- unsupported 7-cation-layer ZrO2 (011) slab cleaved from the monoclinic P21/c phase, bare: r²SCAN+rVV10 (remark: not checked against measurements) longitudinal surface stress along the 5.13 Å edge of the surface cell (negative if compressive) -0.39 N/m, diagonal component of the surface stress tensor perpendicular to the 5.13 Å lattice vector (tension taken as positive) 3.63 N/m, abs. shear surface stress (along the 5.13 Å cell axis) 0.02 N/m
- freestanding polar orthorhombic (Pmn2_1) HfO2 (100) slab with 8 cation layers, indexed on a 3.4 × 5.1 × 3.8 Å cell, bare: r²SCAN+rVV10 (remark: not checked against measurements) longitudinal surface stress along the 5.13 Å edge of the surface cell (negative if compressive) -0.37 N/m, diagonal component of the surface stress tensor perpendicular to the 5.13 Å lattice vector (tension taken as positive) 3.61 N/m, abs. shear surface stress (along the 5.13 Å cell axis) 0.02 N/m